First-principles data

r²SCAN+rVV10 predicts that the reaction C2F3O2* + H2O → CF3COOH + OH* at a full inhibitor layer of CF3COOH (bound by CF3COOH → C2O2F3* + ½ H2; 6.1 per nm²) on bare Cu(111) (1.48 nm² cell) (remark: this method missed its lab check on layers' densities and losses; includes a rearrangement of the surface) has a transition-state energy relative to the adsorbed state of 0.77 eV.

HSE06-D3(BJ)//r²SCAN+rVV10 gives the reaction O-H* + GaCl3 → O-GaCl2* + HCl on a-HfO2 with an OH site density of 6.7 sites/nm² (1.19 nm² periodic slab model) (remark: r2SCAN+rVV10 missed its lab check on barriers; a lower path may exist; includes a surface proton's move; one patch of a glass that a learned potential made; the products lie above the transition state; the saddle covers only an earlier part of the step) a transition-state energy relative to the adsorbed state of 1.18 eV.

ωB97M-V//r²SCAN+rVV10 gives the reaction Si-H* + HfCl4 → Si-HfCl3* + HCl on hydrogen-terminated silicon (110) surface with one H atom on each topmost Si (1.25 nm² periodic slab model) (remark: r2SCAN+rVV10 missed its lab check on barriers) a transition-state energy relative to the adsorbed state of 2.21 eV and a transition-state energy relative to the separated reactants of 1.75 eV.

rev-vdW-DF2//r²SCAN+rVV10 predicts that the reaction N-H* + MoOCl4 → N-MoCl4(OH)* on (111)-oriented TiN terminated by a full monolayer of NH instead of the next plane of nitrogen (0.93 nm² periodic slab model) (remark: r2SCAN+rVV10 missed its lab check on barriers; crowded by its periodic images; the adsorbed molecule is an ion) has a transition-state energy relative to the adsorbed state of 1.53 eV.

RPBE//r²SCAN+rVV10 predicts that the reaction C6H15O3Si* + H2O → Si(nPr)(OMe)3 + OH* at a full inhibitor layer of trimethoxy(propyl)silane (bound by Si(nPr)(OMe)3 → SiC6H15O3* + ½ H2; 1.8 per nm²) on bare Pt(111) (1.67 nm² cell) (remark: r2SCAN+rVV10 missed its lab check on layers' densities and losses) has a transition-state energy relative to the adsorbed state of 1.69 eV, a transition-state energy relative to the separated reactants of 1.91 eV, a reaction energy with the products still adsorbed, referenced to the separated reactants of 0.53 eV, a reaction energy between isolated reactants and isolated products of -0.51 eV and a desorption energy E_des of the gas-phase product of -1.04 eV.

HSE06-D3(BJ)//r²SCAN+rVV10 gives the reaction Ru(tmm)(CO)3 → Ru(tmm)(CO)2* + CO (Ru(tmm)(CO)3 = tricarbonyl(trimethylenemethane)ruthenium) at a full inhibitor layer of pyridine (bound by pyridine → C5H4N* + H*; 2.0 per nm²) on amorphous MoO3 with an OH density of 4.1 nm⁻², as a model of native Mo oxide (1.46 nm² periodic slab model) (remark: not checked against measurements; a structure isn't fully relaxed; its electronic state is in doubt; one patch of a glass that a learned potential made) a transition-state energy relative to the adsorbed state of 1.85 eV.

r²SCAN+rVV10 gives the reaction C5H14NSi* → CH2* + C4H12NSi* at a full inhibitor layer of (dimethylamino)trimethylsilane (bound by SiMe3(NMe2) → SiC5H14N* + ½ H2; 2.2 per nm²) on bare ruthenium(10-10) (0.92 nm² periodic slab model) (remark: this method missed its lab check on layers' densities and losses; r2SCAN+rVV10's magnetism here may be an artefact) an Ea of 0.27 eV.

ωB97M-V//r²SCAN+rVV10 gives the reaction N-H* + Ru(EtCp)2 → N-Ru(EtCp)* + EtCpH (Ru(EtCp)2 = bis(ethylcyclopentadienyl)ruthenium) on β-Si3N4(0001) with Si-H and NH surface densities of 6.0 and 6.0 nm⁻² (1.50 nm² periodic slab model) (remark: r2SCAN+rVV10 missed its lab check on barriers) a transition-state energy relative to the adsorbed state of 3.51 eV and a transition-state energy relative to the separated reactants of 2.62 eV.

optB88-vdW//r²SCAN+rVV10 predicts that the reaction MoCl5 → MoCl4* + Cl* at a full inhibitor layer of 3-hexyne (bound by hexyne → C6H9* + ½ H2; 3.2 per nm²) on bare TaN(100) (cubic, distorted) (1.54 nm² periodic slab model) (remark: not checked against measurements; from a constrained structure, not a true saddle; its electronic state is in doubt; the adsorbed precursor is ionized, so this holds only at about one per cell; the ideal slab's distortion is peculiar to this cell; the inhibitors move aside, over an unknown barrier; the top may be a constrained point on the way into the layer) has a transition-state energy relative to the adsorbed state of 1.90 eV.

HSE06-D3(BJ)//r²SCAN+rVV10 gives the reaction Mo(CO)2(NO)* + H2 → MoH(CO)2(NO)* + H* (with that H on an atom that held the fragment) on methylated amorphous SiO2 (a model of SiOCH), with 2.8 Si-CH3 and 1.4 OH per nm², carrying the product of O-H* + Mo(MeCp)(CO)2(NO) → O-Mo(CO)2(NO)* + MeCpH (1.45 nm² periodic slab model) (remark: not checked against measurements; one patch of a glass that a learned potential made; the slab may have a lower form) a transition-state energy relative to the adsorbed state of 0.87 eV, a transition-state energy relative to the separated reactants of 0.83 eV and a reaction energy with the products still adsorbed, referenced to the separated reactants of 0.63 eV.

optB88-vdW//r²SCAN+rVV10 gives the reaction O-H* + Si3H8 → O-SiH(SiH3)2* + H2 on a-Al2O3 with an OH site density of 7.2 sites/nm² (1.11 nm² periodic slab model) (remark: r2SCAN+rVV10 missed its lab check on barriers; a higher saddle may lie on the way; an unconfirmed saddle; includes a surface proton's move; one patch of a glass that a learned potential made; other bonds change too; the slab has a lower form) a transition-state energy relative to the adsorbed state of 1.25 eV.

rev-vdW-DF2//r²SCAN+rVV10 gives the reaction RuCp2 → C10H9Ru* + H* (by C-H scission; RuCp2 = bis(cyclopentadienyl)ruthenium) on bare NiSi(010), in the setting Pnma, whose b is the shortest axis (1.13 nm² cell) (remark: r2SCAN+rVV10 missed its lab check on barriers; a higher saddle may lie on the way; crowded by its periodic images; the adsorbed molecule has a nearly broken bond; the slab has a lower form) a transition-state energy relative to the adsorbed state of 1.46 eV.

r²SCAN+rVV10 predicts that the reaction C3H9Si* + H2O → C3H10OSi + H* at a full inhibitor layer of (dimethylamino)trimethylsilane (bound by SiMe3(NMe2) + H* → SiC3H9* + C2H7N; 2.5 per nm²) on native-oxide model for ruthenium consisting of a disordered RuO2 layer on Ru(0001) with 3.8 OH per square nanometre (1.57 nm² periodic slab model) (remark: this method missed its lab check on layers' densities and losses; a higher saddle may lie on the way; a lower path may exist; one patch of a glass that a learned potential made) has a transition-state energy relative to the adsorbed state of 2.06 eV and a transition-state energy relative to the separated reactants of 1.11 eV.

optB88-vdW//r²SCAN+rVV10 predicts that the reaction O-[C6H11]* + MoCl5 → O-MoCl4* + [C6H11]Cl* at a full inhibitor layer of 3-hexyne (bound by hexyne + H* → C6H11*; 2.8 per nm²) on OH-terminated wz-CoO(0001), 5.7 bridge-bonded OH per nm², a model for cobalt's native oxide (1.40 nm² periodic slab model) (remark: not checked against measurements; a higher saddle may lie on the way; an unconfirmed saddle; other bonds change too; the adsorbed precursor is ionized, so this holds only at about one per cell; this method nearly closes the oxide's gap) has a transition-state energy relative to the adsorbed state of 2.67 eV.

r²SCAN+rVV10 predicts that the reaction Ge-H* + Hf(NMe2)4 → Ge-NMe2* + HfH(NMe2)3 (Hf(NMe2)4 = tetrakis(dimethylamido)hafnium) on Ge(100)-(2×1) with two H per dimer, one on each dimer atom (1.28 nm² periodic slab model) (remark: this method missed its lab check on barriers; a lower path may exist) has a transition-state energy relative to the adsorbed state of 1.04 eV and a transition-state energy relative to the separated reactants of 0.35 eV.

ωB97M-V//r²SCAN+rVV10 predicts that the reaction Ru(acac)2(CO)2 → Ru(acac)(CO)2* + acac* (Ru(acac)2(CO)2 = bis(acetylacetonato)dicarbonylruthenium) on hydroxylated monoclinic ZrO2(-111) with 4.5 bridging OH nm⁻² (1.33 nm² periodic slab model) (remark: r2SCAN+rVV10 missed its lab check on barriers; a higher saddle may lie on the way; crowded by its periodic images; includes a rearrangement of the surface; the adsorbed molecule has a nearly broken bond) has a transition-state energy relative to the adsorbed state of 1.36 eV.

rev-vdW-DF2//r²SCAN+rVV10 gives the reaction Ru(EtCp)(dmpd) → C14H19Ru* + H* (by C-H scission; Ru(EtCp)(dmpd) = (2,4-dimethylpentadienyl)(ethylcyclopentadienyl)ruthenium) on bare cobalt(0001) (0.84 nm² periodic slab model) (remark: r2SCAN+rVV10 missed its lab check on barriers; a lower, reacted state exists; crowded by its periodic images; the saddle may be that of another motion) a transition-state energy relative to the adsorbed state of 0.59 eV.

HSE06-D3(BJ)//r²SCAN+rVV10 gives the reaction Si-H* + PH2(tBu) → Si-PH(tBu)* + H2 (PH2(tBu) = (tert-butyl)phosphine) on Si0.5Ge0.5(100)-(2×1), with one H on each dimer atom (1.22 nm² cell) (remark: r2SCAN+rVV10 missed its lab check on barriers; one random arrangement of the alloy) a transition-state energy relative to the adsorbed state of 1.83 eV and a transition-state energy relative to the separated reactants of 1.34 eV.